Pd2Al3 (P-3m1), Pd on Al's site, the 1a Al site by r2SCAN meta-GGA => relaxation volume in a 180-site supercell 2.8 Å^3, nearest defect atom–Pd distance 2.65 Å, displacement of the Pd defect atom from its site center 0.31 Å, Bader net charge of the palladium atom forming the defect -0.59 e
AlN(0001) with 75% of the surface Al atoms bearing NH2 and 25% bearing NH3, bis(cyclopentadienyl)ruthenium adsorbed, supercell area of 1.00 nm² by HSE06-D3(BJ)//r²SCAN+rVV10 (remark: not checked against measurements; the polar slab has an unscreened field) => molecular adsorption energy, E(surface + molecule) − E(surface) − E(molecule) -0.59 eV
the reaction TaCp(CO)4* → TaCp(CO)3* + CO* on Al-terminated Al3Ta(110) precovered with 17.2 Al per nm², 1.86 nm² cell by harmonic transition-state theory on RPBE//rev-vdW-DF2 (remark: may be too fast, as any rise to the separated fragments isn't counted) => log10 of the probability of reaction per surface impingement from the gas at 300 °C -21.2
monoclinic hafnium oxide (P2_1/c, monoclinic), technetium dopant on a hafnium site, net spin 0 μB at charge +3 and 1 μB at charge +2 by DD-r²SCAN (remark: such values missed their lab check) => Franck–Condon relaxation energy in charge state +3 after a vertical transition from charge state +2 0.85 eV, Huang–Rhys factor in charge state +3, starting from the geometry of charge state +2 21, ħω_eff, charge state q = +3, along the +3/+2 configuration coordinate 32 meV, Franck–Condon relaxation energy in charge state +2 after a vertical transition from charge state +3 0.96 eV, Huang–Rhys factor in charge state +2, starting from the geometry of charge state +3 24, ħω_eff, charge state q = +2, along the +3/+2 configuration coordinate 33 meV
[Nb(C6H5O7)(OH)3]⁻ dissolved in water, distorted octahedral, singlet, ligand bound by 1 alcohol O and 2 carboxyl O, protonated at carboxyl O; ligand, in any protonation state: citrate by B3LYP-D4/C-PCM with no outer waters => highest ν_harm 3800 cm⁻¹
the aqueous cleavage of the Ti-N bond of Ti(OH)3-NHTi(OH)3 (a cluster model of the oxidised surface of a nitride of Ti) by H2SO4, 3 further explicit waters, etchant at 1 mol/L, its parts already together, an alternative to the lowest path found, a path on which the metal first binds the new group by ωB97M-V/C-PCM//B3LYP-D4 (remark: this method missed its lab check; the metal has fewer neighbors than in many solids, so may react far more easily than its film; the metal may hold too few waters; ωB97M-V's barriers on metals are below measured ones; forms with a further bridge, which can be much lower, were left out) => overall free-energy barrier ΔG‡ (25 °C, largest climb from the reactants or any earlier minimum) 66.9 kJ mol⁻¹
germanium (Ge), substitutional Rh (Rh_Ge), overall spin moment 0 μB when the defect charge is +1, 1 μB when it is 0 by DD-r²SCAN (remark: such values missed their lab check) => FWHM at 0 K of the luminescence from hole capture by a centre of charge 0 0.08 eV
amorphous Al2O3 with 7.2 OH per nm², GeCl4 adsorbed, 1.11 nm² cell by r²SCAN+rVV10 (remark: not checked against measurements; includes a surface proton's move; one patch of a glass that a learned potential made; the slab has a lower form) => molecular adsorption energy, E(surface + molecule) − E(surface) − E(molecule) -0.92 eV
α-quartz silica, pair made of an O vacancy and Mg on the Si site (V_O–Mg_Si), charge +1, spin 1/2, about C1 symmetry, nucleus: Mg with 3 O at 1.80 to 1.96 Å, part of the defect, 1.96 Å from the atom with the most spin by r²SCAN on HSE06 geometries (remark: HSE06, which gave the structure, may spread the hole too far; the isotropic part lacks core polarization) => isotropic hyperfine constant a(²⁵Mg) 3.92 MHz, ²⁵Mg axial hyperfine parameter b (A∥ = a + 2b) -0.20 MHz
gaseous Co(OMe), name: methoxocobalt by ωB97M-V without VV10//ωB97X-D3(BJ) (remark: a ground state's spin is unsure; spin-contaminated) => total dipole moment 2.91 D
NH2/NH-terminated amorphous Si3N4 (4.3 NH2/nm², 4.3 NH/nm²), butylamine adsorbed, supercell area of 1.16 nm² by ωB97M-V//r²SCAN+rVV10 (remark: not checked against measurements; one patch of a glass that a learned potential made; the slab has a lower form) => molecular adsorption energy, E(surface + molecule) − E(surface) − E(molecule) -0.92 eV
titanium (Ti) (P63/mmc), random distribution of interstitial oxygen, 12.0 defects per 100 lattice sites by r²SCAN on PBEsol geometries => DOS at EF 0.70 states/(eV atom)